Calculated properties

Ba₄PI₅ (No. 71) was studied in PET-OMAD-S (machine-learned potential), where its enthalpy of formation equals -1.73 eV per atom. Within r2SCAN+rVV10, TiSnPtS₆ (No. 156) is found to have an enthalpy of formation of -0.87 eV per atom. Sr₂InBi₅ (No. 139) (initial space group Fmmm, No. 69) was studied in rVV10, where its enthalpy of formation equals -0.44 eV per atom. Within rSCAN, ordered K₀.₅Li₀.₅NbO₃ (No. 38) (remark: doubtful: it includes the strain energy of another functional's geometry) is found to have an enthalpy of formation of -2.76 eV per atom. Within SCAN, Y₃Sc₂AlN₆ (No. 25) (remark: doubtful: it includes the strain energy of another functional's geometry) is found to have an enthalpy of formation of -1.84 eV per atom. CoPdFe₆Pt₂Ni₆ (No. 8) was studied in HSE06 (remark: doubtful: it includes the strain energy of another functional's geometry), where its enthalpy of formation equals -0.21 eV per atom. In experiments on PtTe2 (P-3m1), the formation enthalpy is -14 kcal/mol, or -0.202 eV/atom (298 K). Within r2SCAN+D3(BJ), platinum ditelluride (No. 164) is found to have an enthalpy of formation of -0.44 eV per atom. HgIn₄Sb₄Se (No. 160) was studied in r²SCAN, where its enthalpy of formation equals -0.25 eV per atom. Within PET-OMat-S (machine-learned potential), BaLa2Ir (R-3m) is found to have an enthalpy of formation of -0.45 eV per atom. AlGa3Sn4Te4 (Pm) was studied in r2SCAN+rVV10, where its enthalpy of formation equals -0.21 eV per atom. MgCd₂Zn₄Te₇ (No. 160) was studied in r²SCAN, where its enthalpy of formation equals -0.62 eV per atom. Ga₂Bi₂Se₅ (No. 164) was studied in LDA (remark: doubtful: it includes the strain energy of another functional's geometry), where its enthalpy of formation equals -0.35 eV per atom. ordered Sc₀.₇₅Al₀.₂₅N (No. 11) was studied in PET-OMAD-S (machine-learned potential), where its enthalpy of formation equals -1.86 eV per atom. Within LDA, AuSnBi (Fddd) (remark: doubtful: it includes the strain energy of another functional's geometry) is found to have an enthalpy of formation of -0.02 eV per atom. MgTaO₂ (No. 12) was studied in OFR2, where its enthalpy of formation equals -2.14 eV per atom. Within r²SCAN, RbSrCl₃ (No. 127) is found to have an enthalpy of formation of -2.57 eV per atom. Within SevenNet-0 (machine-learned potential), CaCu3Si2 (C2/m) is found to have an enthalpy of formation of -0.32 eV per atom. TiCoPtAl (I-4m2) was studied in PBEsol, where its enthalpy of formation equals -0.79 eV per atom. TiPtCo₂Si₄ (No. 6) was studied in PBEsol, where its enthalpy of formation equals -0.57 eV per atom. Within PBEsol, Ba2CdPb7 (P-4m2) is found to have an enthalpy of formation of -0.26 eV per atom. CoPd₂NiSi₄ (No. 6) was studied in optB88-vdW (remark: doubtful: it includes the strain energy of another functional's geometry), where its enthalpy of formation equals -0.40 eV per atom. Ti5Al11 (P4mm) was studied in OFR2, where its enthalpy of formation equals -0.43 eV per atom. Within PBEsol, Re3Si2Te6 (P-31c) is found to have an enthalpy of formation of 0.32 eV per atom. C₁₀H₁₀AuN₂S₈ (No. 2) was studied in HSE06+D3(BJ), where its enthalpy of formation equals -0.01 eV per atom.